r2SCAN on r2SCAN+rVV10 geometries run on hydroxylated α-Al₂O₃(0001) surface with 15.3 bridging OH groups per nm², surface Al atom (bonded to 5 O, and to F of the adsorbate; 1.3 Å below the adsorbate-free surface's top heavy atom; one of 2 alike) beside reacted SnF4 (split into F3HOSn (with OH from the slab, on O) and F (on Al)), adsorbate coverage of 0.73 per nm² (remark: other products may be lower) finished: atoms-in-molecules (AIM) charge on Al in the ground state = 2.52 e, Bader atomic charge q(Al) in the core-hole final state, hole charge counted = 2.99 e, spread of the Al 2p3/2 initial-state shifts across like atoms (highest minus lowest) = 0.08 eV
DFT (LDA) run on NaCl-type Ga₀.₇₅Sc₀.₂₅N with In substituting 2.08% of the cations, fully relaxed Ga₃₅Sc₁₂InN₄₈ supercell, one special quasi-random structure (remark: not checked against measurements) finished: cell length a = 4.264 Å
PW6B95-D3(BJ) on a saddle from the learned potential OrbMol-v2 run on formation of NiH₂Cl₂ from NiCl₂ and H₂ by gas-phase oxidative addition (remark: not checked against measurements; DFT didn't confirm this saddle) finished: transition-state electronic energy relative to the separated reactants (quintet path, step 1 of 2) = 508.3 kJ/mol, transition-state electronic energy relative to the separated reactants (quintet path, step 2 of 2) = 406.4 kJ/mol
transition-state theory on rev-vdW-DF2//r2SCAN+rVV10 run on Ge(111) with a monolayer of H (one on each outermost Ge atom), etch step (*Ge)3GeH + HCl(g) → (*Ge)3GeCl + H2(g) (HCl replacing H), supercell cross-section 1.25 nm² (remark: r2SCAN+rVV10 missed its lab check on barriers) finished: common logarithm of the rate in s⁻¹ per empty site for crossing the barrier from the gas at 1 Torr and 25 °C = -11.2, common logarithm of the rate in s⁻¹ per empty site for crossing the barrier from the gas at 1 Torr and 250 °C = -4.7, common logarithm of the rate in s⁻¹ per empty site for crossing the barrier from the gas at 1 Torr and 600 °C = -1.1, base-10 logarithm of the first-order rate constant in s⁻¹ for reaction of the adsorbed reactant at 25 °C = -4.6